1. LuOAt (P4/nmm): r2SCAN with spin-orbit coupling VB-edge spin splitting Δ<sub>v</sub> from r2SCAN 0.000 meV, α<sub>R</sub> (VBM, r2SCAN) 0.00 eV Å, CB-edge spin splitting Δ<sub>c</sub> from r2SCAN 0.000 meV, Rashba parameter at the conduction band minimum (r2SCAN) 0.00 eV Å, valley splitting Δ<sub>v</sub> of the valence band edge at the r²SCAN level 0.000 meV
2. Li2ZrI6 (R-3): r2SCAN with spin-orbit coupling VB-edge spin splitting Δ<sub>v</sub> from r2SCAN 0.000 meV, α<sub>R</sub> (VBM, r2SCAN) 0.00 eV Å, CB-edge spin splitting Δ<sub>c</sub> from r2SCAN 0.000 meV, Rashba parameter at the conduction band minimum (r2SCAN) 0.00 eV Å, valley splitting Δ<sub>v</sub> of the valence band edge at the r²SCAN level 0.000 meV
3. LiSb<sub>3</sub>O<sub>8</sub> (Cmmm): r2SCAN with spin-orbit coupling VB-edge spin splitting Δ<sub>v</sub> from r2SCAN 0.000 meV, α<sub>R</sub> (VBM, r2SCAN) 0.00 eV Å, CB-edge spin splitting Δ<sub>c</sub> from r2SCAN 0.000 meV, Rashba parameter at the conduction band minimum (r2SCAN) 0.00 eV Å, valley splitting Δ<sub>v</sub> of the valence band edge at the r²SCAN level 0.000 meV
4. CdAl<sub>2</sub>PoTe<sub>3</sub> (Cm): r2SCAN with spin-orbit coupling VB-edge spin splitting Δ<sub>v</sub> from r2SCAN 44 meV, α<sub>R</sub> (VBM, r2SCAN) 0.78 eV Å, proportion of spin along one axis at the top of the valence band (r2SCAN meta-GGA) 98 %, overall uniaxial spin fraction at the valence band maximum in r²SCAN 93 %, CB-edge spin splitting Δ<sub>c</sub> from r2SCAN 37 meV
5. KAs4O6I (P6/mmm): r2SCAN with spin-orbit coupling VB-edge spin splitting Δ<sub>v</sub> from r2SCAN 0.000 meV, α<sub>R</sub> (VBM, r2SCAN) 0.00 eV Å, CB-edge spin splitting Δ<sub>c</sub> from r2SCAN 0.000 meV, Rashba parameter at the conduction band minimum (r2SCAN) 0.00 eV Å, valley splitting Δ<sub>v</sub> of the valence band edge at the r²SCAN level 0.000 meV
6. CsAs4O6I (P6/mmm): r2SCAN with spin-orbit coupling VB-edge spin splitting Δ<sub>v</sub> from r2SCAN 0.000 meV, α<sub>R</sub> (VBM, r2SCAN) 0.00 eV Å, CB-edge spin splitting Δ<sub>c</sub> from r2SCAN 0.000 meV, Rashba parameter at the conduction band minimum (r2SCAN) 0.00 eV Å, valley splitting Δ<sub>v</sub> of the valence band edge at the r²SCAN level 0.000 meV
7. Na<sub>2</sub>RaSrAs<sub>2</sub> (P4/nmm): r2SCAN with spin-orbit coupling VB-edge spin splitting Δ<sub>v</sub> from r2SCAN 0.000 meV, α<sub>R</sub> (VBM, r2SCAN) 0.00 eV Å, CB-edge spin splitting Δ<sub>c</sub> from r2SCAN 0.000 meV, Rashba parameter at the conduction band minimum (r2SCAN) 0.00 eV Å, valley splitting Δ<sub>v</sub> of the valence band edge at the r²SCAN level 0.000 meV
8. PbSi2O6 (P-31m): r2SCAN with spin-orbit coupling VB-edge spin splitting Δ<sub>v</sub> from r2SCAN 0.000 meV, α<sub>R</sub> (VBM, r2SCAN) 0.00 eV Å, CB-edge spin splitting Δ<sub>c</sub> from r2SCAN 0.000 meV, Rashba parameter at the conduction band minimum (r2SCAN) 0.00 eV Å, valley splitting Δ<sub>v</sub> of the valence band edge at the r²SCAN level 0.000 meV
9. TlCuBeSe<sub>2</sub> (Cmme): r2SCAN with spin-orbit coupling VB-edge spin splitting Δ<sub>v</sub> from r2SCAN 0.000 meV, α<sub>R</sub> (VBM, r2SCAN) 0.00 eV Å, CB-edge spin splitting Δ<sub>c</sub> from r2SCAN 0.000 meV, Rashba parameter at the conduction band minimum (r2SCAN) 0.00 eV Å, valley splitting Δ<sub>v</sub> of the valence band edge at the r²SCAN level 0.000 meV
10. HfCl2 (R-3m): r2SCAN with spin-orbit coupling VB-edge spin splitting Δ<sub>v</sub> from r2SCAN 0.000 meV, α<sub>R</sub> (VBM, r2SCAN) 0.00 eV Å, CB-edge spin splitting Δ<sub>c</sub> from r2SCAN 0.000 meV, Rashba parameter at the conduction band minimum (r2SCAN) 0.00 eV Å, valley splitting Δ<sub>v</sub> of the valence band edge at the r²SCAN level 0.000 meV
11. BeSnI<sub>4</sub> (Cm): r2SCAN with spin-orbit coupling VB-edge spin splitting Δ<sub>v</sub> from r2SCAN 99 meV, α<sub>R</sub> (VBM, r2SCAN) 0.55 eV Å, proportion of spin along one axis at the top of the valence band (r2SCAN meta-GGA) 52 %, overall uniaxial spin fraction at the valence band maximum in r²SCAN 50 %, CB-edge spin splitting Δ<sub>c</sub> from r2SCAN 185 meV
12. Ra<sub>2</sub>ZnP<sub>2</sub> (Ibam): r2SCAN with spin-orbit coupling VB-edge spin splitting Δ<sub>v</sub> from r2SCAN 0.000 meV, α<sub>R</sub> (VBM, r2SCAN) 0.00 eV Å, CB-edge spin splitting Δ<sub>c</sub> from r2SCAN 0.000 meV, Rashba parameter at the conduction band minimum (r2SCAN) 0.00 eV Å, valley splitting Δ<sub>v</sub> of the valence band edge at the r²SCAN level 0.000 meV